Within PBEsol+SOC, WRhCoCu [F-43m] (remark: doubtful) is found to have a maximum local spin moment of 0.376 μ_B.
orthorhombic Li$_4$FeP$_2$ [Immm, No. 71] was studied in PBEsol (remark: doubtful), where its maximum local spin moment equals 2.655 μ_B and its magnetocrystalline anisotropy energy (positive for an easy axis) equals 0.141 meV per atom.
triclinic CuMnGaS$_3$ [P1, No. 1] (90° spiral magnetic order) was studied in PBEsol+U, where its maximum local spin moment equals 4.178 μ_B and its relative total energy (ferromagnetic start = 0) equals -3.043 meV per Mn atom.
tetragonal Mn$_2$CrSe$_4$ [P$\bar{4}$2m, No. 111] (using the Cu$_2$CrSe$_4$ cell parameters) was studied in M06-SX (remark: doubtful), where its maximum local spin moment equals 4.002 μ_B.